Simulation summary

## aqueous AlCl2(H2O)-NHAl(OH)2(H2O) + HF2⁻ reaction (Al–N cleavage, AlN cluster model), 3 added explicit waters, c(etchant) = 1 mol/L, via initial addition of the new group to the metal
LC-ωPBE-D3(BJ)/SMD//B3LYP-D4 results
remark: this method missed its lab check; the change with temperature is unreliable; the metal has fewer neighbors than in many solids, so may react far more easily than its film; the metal may hold too few waters; ωB97M-V's barriers on metals are below measured ones; forms with a further bridge, which can be much lower, were left out
log10 of the Eyring rate per bond in s⁻¹ (80 °C, 1 mol/L of etchant): 5.3

## the aqueous cleavage of the Si-H bond of Si(SiH3)3-H (a cluster model of silicon) by OH⁻, 2 further explicit waters, etchant at 1 mol/L, associative path
ωB97M-V/C-PCM//B3LYP-D4 results
remark: this method missed its lab check; the change with temperature is unreliable
log10 of the Eyring rate per bond in s⁻¹ (80 °C, 1 mol/L of etchant): 3.1

## aqueous-phase Si–N bond scission by F⁻/NH4⁺ in the SiN_x model cluster Si(NHSiH3)(OH)2-NHSiH3, 3 extra explicit H2O, [preassociated etchant] = 1 M, associative mechanism
LC-ωPBE-D3(BJ)/SMD//B3LYP-D4 results
remark: this method missed its lab check; the change with temperature is unreliable; ωB97M-V's Si-N barriers are far below those from measured etch rates
log10 of the Eyring rate per bond in s⁻¹ (80 °C, 1 mol/L of preassociated etchant): 4.2

## breaking of the Zr-O bond by aqueous F⁻ in zirconium silicate modeled as the cluster Zr(OSiH3)2(OH)-OSiH3, 3 added explicit waters, c(etchant) = 1 mol/L, via initial addition of the new group to the metal
PBE0-D3(BJ)/SMD//B3LYP-D4 results
remark: this method missed its lab check; the change with temperature is unreliable; the metal has fewer neighbors than in many solids, so may react far more easily than its film; the metal may hold too few waters; ωB97M-V's barriers on metals are below measured ones; forms with a further bridge, which can be much lower, were left out
log10 of the Eyring rate per bond in s⁻¹ (80 °C, 1 mol/L of etchant): 5.7

## aqueous cleavage of the Sn-O bond of Sn(CH3)(OH)2-OSn(OH)2CH3 (a cluster model of a tin-oxo resist) by water (helped by NH3), microsolvated by 3 additional H2O, c(etchant) = 1 mol/L, bond hydrolysis
PBE0-D3(BJ)/SMD//B3LYP-D4 results
remark: this method missed its lab check; the change with temperature is unreliable; the metal has fewer neighbors than in many solids, so may react far more easily than its film; the metal may hold too few waters; ωB97M-V's barriers on metals are below measured ones; forms with a further bridge, which can be much lower, were left out
log10 of the Eyring rate per bond in s⁻¹ (80 °C, 1 mol/L of etchant): 7.2

## the aqueous oxidation of the Ge-Ge bond of GeH3-GeH3 (a cluster model of germanium) by peracetic acid with HF, 3 further explicit waters, etchant at 1 mol/L, its parts already together, one-step oxidation
r²SCAN-D4/SMD//B3LYP-D4 results
remark: this method missed its lab check; the change with temperature is unreliable; B3LYP-D4 and ωB97M-V disagree, so the saddle may be misplaced; ωB97M-V's barriers for Ge and SiGe are far above those from measured etch rates
log10 of the Eyring rate per bond in s⁻¹ (80 °C, 1 mol/L of preassociated etchant): -2.6

## the aqueous cleavage of the In-O bond of In(OH)2(H2O)-OGa(OH)2(H2O) (a cluster model of an oxide of In, Ga, Zn or Sn, such as IGZO or ITO) by H2O2 (keeping its O-O bond), 3 further explicit waters, etchant at 1 mol/L, a path on which the metal first binds the new group
r²SCAN-D4/SMD//B3LYP-D4 results
remark: this method missed its lab check; the change with temperature is unreliable; the metal has fewer neighbors than in many solids, so may react far more easily than its film; the metal may hold too few waters; ωB97M-V's barriers on metals are below measured ones; forms with a further bridge, which can be much lower, were left out
log10 of the Eyring rate per bond in s⁻¹ (80 °C, 1 mol/L of etchant): 7.4

## the aqueous cleavage of the Si-O bond of Si(OH)2F-OH by HF2⁻ with NH4⁺, 3 further explicit waters, etchant at 1 mol/L, its parts already together, associative path
LC-ωPBE-D3(BJ)/SMD//B3LYP-D4 results
remark: this method missed its lab check; the change with temperature is unreliable
log10 of the Eyring rate per bond in s⁻¹ (80 °C, 1 mol/L of preassociated etchant): 6.1

## aqueous cleavage of the Si-O bond in Si(OH)2F-OH by H2O with help from H3PO4, extra explicit waters: 3, etchant: 1 M, mechanism: associative
PBE0-D3(BJ)/SMD//B3LYP-D4 results
remark: this method missed its lab check; the change with temperature is unreliable
log10 of the Eyring rate per bond in s⁻¹ (80 °C, 1 mol/L of etchant): 3.4
log10 of the Eyring rate per bond in s⁻¹ (160 °C, 1 mol/L of etchant): 3.0

## nucleophilic cleavage by F⁻ of the Si–N bond in the Si(OH)3-NHSiH3 cluster model of Si3N4 in aqueous media, extra explicit waters: 2, etchant: 1 M, mechanism: associative
r²SCAN-D4/SMD//B3LYP-D4 results
remark: this method missed its lab check; the change with temperature is unreliable; ωB97M-V's Si-N barriers are far below those from measured etch rates
log10 of the Eyring rate per bond in s⁻¹ (80 °C, 1 mol/L of etchant): 5.4

## aqueous cleavage of the Si-C bond of SiH-CH2 at a corner of the cage Si4(CH2)6, whose other corners bear H (a cluster model of SiC) by water, neat H₂O, associative path, 3 added explicit H₂O
LC-ωPBE-D3(BJ)/SMD//B3LYP-D4 results
remark: this method missed its lab check; the change with temperature is unreliable
log10 of the Eyring rate per bond in s⁻¹ (80 °C, in pure water): -21.8
log10 of the Eyring rate per bond in s⁻¹ (160 °C, in pure water): -16.8

## neutral Cd–Se bond hydrolysis in Cd(OH)(H2O)2–SeH (CdSe cluster model) in water, hydrolyzed in pure water, 3 more waters included explicitly
r²SCAN-D4/SMD//B3LYP-D4 results
remark: this method missed its lab check; the change with temperature is unreliable; the metal has fewer neighbors than in many solids, so may react far more easily than its film; the metal may hold too few waters; ωB97M-V's barriers on metals are below measured ones
log10 of the Eyring rate per bond in s⁻¹ (80 °C, in pure water): 4.6
log10 of the Eyring rate per bond in s⁻¹ (160 °C, in pure water): 5.1

## aqueous cleavage of the Si-N bond of Si(SiH3)2(NH2)-NHSiH3 (a cluster model of silicon-rich nitride) by water (helped by H3PO4), extra explicit waters: 3, etchant: 1 M, mechanism: associative
ωB97M-V/C-PCM//B3LYP-D4 results
remark: this method missed its lab check; the change with temperature is unreliable; probably overstates the barrier, as another protonated group would leave first; ωB97M-V's Si-N barriers are far below those from measured etch rates
log10 of the Eyring rate per bond in s⁻¹ (80 °C, 1 mol/L of etchant): 6.8
log10 of the Eyring rate per bond in s⁻¹ (160 °C, 1 mol/L of etchant): 6.2

## the aqueous cleavage of the Si-Ge bond of SiH3-GeH3 (a cluster model of SiGe) by acid hydrolysis with H3O⁺, 3 further explicit waters, etchant at 1 mol/L, direct path with no adduct
LC-ωPBE-D3(BJ)/SMD//B3LYP-D4 results
remark: this method missed its lab check; the change with temperature is unreliable; probably too high, as the hydronium must stay beside the bond; ωB97M-V's barriers for Ge and SiGe are far above those from measured etch rates
log10 of the Eyring rate per bond in s⁻¹ (80 °C, 1 mol/L of etchant): -14.0
log10 of the Eyring rate per bond in s⁻¹ (160 °C, 1 mol/L of etchant): -10.7

## Si-H scission by HF (aq., SiH(SiH3)2-H cluster for Si), extra explicit waters: 4, etchant: 1 M, mechanism: associative
DLPNO-CCSD(T)/CBS//B3LYP-D4 plus ωB97M-V/SMD solvation results
remark: this method missed its lab check; the change with temperature is unreliable
log10 of the Eyring rate per bond in s⁻¹ (80 °C, 1 mol/L of etchant): -3.6

## F⁻-induced Sc–O bond scission in the Sc2O3 model cluster Sc(OH)F(H2O)-OSc(OH)2(H2O) in water, 3 added explicit waters, c(etchant) = 1 mol/L, via initial addition of the new group to the metal
ωB97M-V/C-PCM//B3LYP-D4 results
remark: this method missed its lab check; the change with temperature is unreliable; the metal has fewer neighbors than in many solids, so may react far more easily than its film; the metal may hold too few waters; ωB97M-V's barriers on metals are below measured ones; forms with a further bridge, which can be much lower, were left out
log10 of the Eyring rate per bond in s⁻¹ (80 °C, 1 mol/L of etchant): 6.3

## the aqueous oxidation of the Si-C bond of Si(OSiH3)2(OH)-CH3 (a cluster model of a low-k organosilicate) by H2SO5, 3 further explicit waters, etchant at 1 mol/L, its parts already together, multistep oxidation
r²SCAN-D4/SMD//B3LYP-D4 results
remark: this method missed its lab check; the change with temperature is unreliable; B3LYP-D4 and ωB97M-V disagree, so the saddle may be misplaced
log10 of the Eyring rate per bond in s⁻¹ (80 °C, 1 mol/L of preassociated etchant): -5.2
log10 of the Eyring rate per bond in s⁻¹ (130 °C, 1 mol/L of preassociated etchant): -4.3

## aqueous etching reaction in which HF acts with H3PO4 to split the Si–N bond of Si(NH2)3-NH2 (a model cluster for Si3N4), 3 extra explicit H2O, [preassociated etchant] = 1 M, associative mechanism
ωB97M-V/C-PCM//B3LYP-D4 results
remark: this method missed its lab check; the change with temperature is unreliable; another of the molecules may react from a side branch more easily; ωB97M-V's Si-N barriers are far below those from measured etch rates
log10 of the Eyring rate per bond in s⁻¹ (80 °C, 1 mol/L of preassociated etchant): 6.7
log10 of the Eyring rate per bond in s⁻¹ (160 °C, 1 mol/L of preassociated etchant): 7.9

## Ge-H bond oxidation by aqueous ClO⁻ (SiGe cluster model GeH(SiH3)2-H), +3 explicit H2O, 1 M etchant, 1-step oxidation
PBE0-D3(BJ)/SMD//B3LYP-D4 results
remark: this method missed its lab check; the change with temperature is unreliable; B3LYP-D4 and ωB97M-V disagree, so the saddle may be misplaced; only the oxidant's O transfer was searched, and its Cl transfer may be much faster; ωB97M-V's barriers for Ge and SiGe are far above those from measured etch rates
log10 of the Eyring rate per bond in s⁻¹ (80 °C, 1 mol/L of etchant): -3.7

## combined attack of HF and H3O⁺ on a Ge(OGeH3)2(OH)-OGeH3 cluster representing GeO2 with Ge–O bond rupture in aqueous medium, 3 extra explicit H2O, [preassociated etchant] = 1 M, associative mechanism
ωB97M-V/C-PCM//B3LYP-D4 results
remark: this method missed its lab check; the change with temperature is unreliable
log10 of the Eyring rate per bond in s⁻¹ (80 °C, 1 mol/L of preassociated etchant): 6.1

## Si-H bond of Si(SiH3)2F-H, a model cluster for silicon, oxidized by aqueous H2O2 in the presence of NH3, 3 more explicit waters, c(etchant) = 1 mol/L, etchant preassembled, oxidation in multiple steps
ωB97M-V/C-PCM//B3LYP-D4 results
remark: this method missed its lab check; the change with temperature is unreliable; probably too high, as this functional overestimates saddles with a long O-O bond
log10 of the Eyring rate per bond in s⁻¹ (80 °C, 1 mol/L of preassociated etchant): 1.0

## Ge–O bond cleavage in Ge(OH)3-OH via acid hydrolysis with H3O⁺ in water, extra explicit waters: 3, etchant: 1 M, mechanism: associative
ωB97M-V/C-PCM//B3LYP-D4 results
remark: this method missed its lab check; the change with temperature is unreliable; probably too high, as the hydronium must stay beside the bond
log10 of the Eyring rate per bond in s⁻¹ (80 °C, 1 mol/L of etchant): 4.3
log10 of the Eyring rate per bond in s⁻¹ (160 °C, 1 mol/L of etchant): 4.0

## aqueous Si(OH)3-Ge(GeH3)3 + HF2⁻ reaction (Si–Ge cleavage, SiGe cluster model), extra explicit waters: 3, etchant: 1 M, mechanism: associative
r²SCAN-D4/SMD//B3LYP-D4 results
remark: this method missed its lab check; the change with temperature is unreliable; ωB97M-V's barriers for Ge and SiGe are far above those from measured etch rates
log10 of the Eyring rate per bond in s⁻¹ (80 °C, 1 mol/L of etchant): 3.9

## Ge–Si oxidation by H2O2(aq) in SiGe modeled as the Ge(SiH3)(OH)2-SiH3 cluster, 6 extra explicit H2O, [etchant] = 1 M, multistep oxidation pathway
ωB97M-V/C-PCM//B3LYP-D4 results
remark: this method missed its lab check; ωB97M-V's barriers for Ge and SiGe are far above those from measured etch rates
log10 of the Eyring rate per bond in s⁻¹ (25 °C, 1 mol/L of etchant): -3.3